Computed values

With PBE, we obtain for CdZnTe2 in P3m1, #156 ((0001) plane strained biaxially by +1.6%) an electron band mass of 0.06 m_0.

Calculations on Li2TiWO6 in P4/m, #83 with PBEsol (remark: doubtful) yield an electron band mass of 0.48 m_0.

With r²SCAN+rVV10, we obtain for Ga2AlSbAs2 in Pm, #6 an electron band mass of 0.08 m_0.

With PBE, we obtain for InGaO3 in Cm, #8 (+3.6% biaxial strain in (001), no Poisson relaxation) an electron band mass of 0.17 m_0.

Calculations on Sr2ZrTiO6 in Amm2, #38 with LDA+U yield an electron band mass of 0.73 m_0.

With PBEsol, we obtain for Mg2TiSiO6 in R3, #146 an electron band mass of 2.08 m_0.

With LDA, we obtain for Ga2PAs in R3m, #160 an electron band mass of 0.12 m_0.

With RPBE, we obtain for ZrSnHf2Si4O16 in Immm (-3.6% biaxial strain in the (001) plane) an electron band mass of 0.63 m_0.

Calculations on Ga5P2As3 in R3m, #160 ((0001) plane strained biaxially by -3%) with PBE yield an electron band mass of 0.05 m_0.

Calculations on Tl2TeCl6 in Fm-3m, #225 with PBE yield an electron band mass of 0.45 m_0.

With r2SCAN, we obtain for MgCdSeTe in Pmm2, #25 an electron band mass of 0.16 m_0.

With PBEsol, we obtain for FeGa3 (iron trigallide) in P4_2/mnm, #136 (in the unit cell of OsGa3) an electron band mass of 1.54 m_0.

With r²SCAN+D3(BJ), we obtain for PbSi5C6 in P3m1, #156 an electron band mass of 0.41 m_0.

Calculations on alpha-silver orthovanadate ((001) plane strained biaxially by -0.75%) with PBEsol (remark: doubtful) yield an electron band mass of 1.24 m_0.

With LDA, we obtain for SrTi2GeO6 in P4/mmm, #123 (remark: doubtful) an electron band mass of 0.56 m_0.

Calculations on InAlO3 in R32, #155 ((11-20) plane strained biaxially by -1.5%) with PBE+D3(BJ) yield an electron band mass of 0.26 m_0.

With r2SCAN, we obtain for SnGeO4 in P321 (on the lattice of SnSiO4) an electron band mass of 0.44 m_0.

Calculations on cubic caesium antimonide in Fm-3m, #225 with r2SCAN yield an electron band mass of 0.19 m_0.

Calculations on CrO3 (chromium(VI) oxide) in Ama2, #40 ((001) plane strained biaxially by -1.2%) with vdW-DF2 (remark: doubtful: the k-points may have missed a band edge, or a crossing of bands) yield an electron band mass of 5.36 m_0.

Calculations on ThO2 in Fm-3m (+2% biaxial strain in the (001) plane) with r2SCAN (remark: doubtful) yield an electron band mass of 1.51 m_0.

With PBE, we obtain for ZnZrO3 (zinc zirconate) in R3c, #161 an electron band mass of 0.48 m_0.

Calculations on In3AlN4 in Pm, #6 with PBEsol yield an electron band mass of 0.07 m_0.

Calculations on Sc3Y2Al3N8 in Cm (-2.4% biaxial strain in the (010) plane, other dimensions held) with PBE yield an electron band mass of 0.39 m_0.

With PBEsol, we obtain for ZnWO4 (zinc tungstate) in P2/c, #13 ([100]–[010] shear strain: +1.5%) an electron band mass of 1.38 m_0.

With PBE, we obtain for KInClBr in P4mm, #99 an electron band mass of 0.34 m_0.

Calculations on Al4AsSb2P in Pm, #6 with PBEsol yield an electron band mass of 0.13 m_0.

Calculations on an isolated sheet of Sn4S2SeTe with PBEsol (remark: doubtful) yield an electron band mass of 0.13 m_0.

Calculations on InB7N8 in Cmm2, #35 (4 GPa) with GFN1-xTB (tight binding) yield an electron band mass of 1.10 m_0.

Calculations on PbSiCSe in R3m (at 2 GPa) with r2SCAN yield an electron band mass of 0.35 m_0.

With PBE, we obtain for Sc2InGaO6 in R3, #146 ((10-10) plane strained biaxially by -2.25%) an electron band mass of 0.44 m_0.

With RPBE, we obtain for Ag2TaNbO6 in R3, #146 (remark: doubtful) an electron band mass of 0.92 m_0.

With PBEsol, we obtain for InScAl2O6 in P2_1/c, #14 an electron band mass of 0.37 m_0.